At the MACE-MPA-0+D3(BJ) (machine-learned potential) level, HfPtSe4 (P2/m) shows a Voigt–Reuss–Hill shear modulus of 17.60 GPa, a VRH Young's modulus of 46.38 GPa and a Poisson's ratio (Voigt–Reuss–Hill average) of 0.317.
Measurements on CaTiO3 (perovskite, Pnma) find a shear modulus of 104 GPa (isotropic aggregate). At the BLYP level, cubic calcium titanium oxide (Pm-3m) shows a Voigt–Reuss–Hill shear modulus of 102.1 GPa, a VRH Young's modulus of 255.5 GPa, an elastic stiffness coefficient c11 of 314.8 GPa, an elastic stiffness coefficient c12 of 99.60 GPa and an elastic stiffness coefficient c44 of 98.57 GPa.
According to GFN1-xTB (tight binding), ordered CuCl0.6Br0.4 (Immm) has a Voigt–Reuss–Hill shear modulus of 23.54 GPa, a VRH Young's modulus of 64.08 GPa, a Poisson's ratio (Voigt–Reuss–Hill average) of 0.361, a longitudinal wave speed c_L in a polycrystal of 4.482 km/s and a polycrystalline shear wave velocity of 2.089 km/s.
Experimentally, AlAs (F-43m) has a shear modulus of 44 GPa and a Young's modulus of 116 GPa. According to GFN1-xTB (tight binding), wurtzite AlAs (P63mc) has a Voigt–Reuss–Hill shear modulus of 27.43 GPa, a VRH Young's modulus of 72.43 GPa, an elastic stiffness coefficient c11 of 106.1 GPa, an elastic stiffness coefficient c12 of 54.31 GPa, an elastic stiffness coefficient c13 of 37.64 GPa and an elastic stiffness coefficient c33 of 134.2 GPa.